DFT results

At the DFT (r2SCAN) level, the point defect Cl(O) (next to 1 Cr) in orthorhombic CrIn₂SbO₈ [No. 65] (sublattice concentration 1/16) shows a lattice constant a of 6.858 Å, a lattice constant b of 6.785 Å, a lattice constant c of 6.293 Å, a mean distance from the doped site to its nearest neighbour of 2.265 Å and a change in volume per atom of 4.674 %.
At the HSEsol level, monoclinic Pd₅AuAl₆ [No. 10] shows a density of states within about 0.4 eV of the Fermi level of 0.221 states/eV per atom.
According to DFT (r2SCAN), the point defect Bi(Ti) in Ni3Sn-type Ti₃In (sublattice concentration 1/18) has a substitution energy of 0.79 eV.
According to hybrid DFT (HSE06), the (101̄1) face of trigonal Ti₂N (dititanium nitride) [No. 162] (thickness t = 9.7 Å) has a calculated band gap of 0.00 eV.
According to PBEsol+DMFT, orthorhombic WRu [No. 51] has a largest lasting moment of a d shell in the paramagnet of 0.074 μB, a largest instantaneous moment of a d shell of 1.523 μB and a mass enhancement of the quasiparticles of 1.072.
According to hybrid DFT (HSE06), the (101̄0) face of hexagonal Sc₃Rh₂In₃ [No. 189] (thickness t = 12.8 Å) has a calculated band gap of 0.00 eV.
In the lab, undoped BeO (P63mc) shows a band gap of 10.4 eV. According to DD-RSH-CAM, the point defect Au(Be) in β-beryllium oxide (sublattice concentration 1/32) (remark: doubtful) has a calculated widest gap near the Fermi level of 4.620 eV.
According to DFT (r2SCAN), the point defect Ba(Ca) in tetragonal CaLaPd₅P₂ [No. 123] (sublattice concentration 1/4) has a substitution energy of 1.35 eV.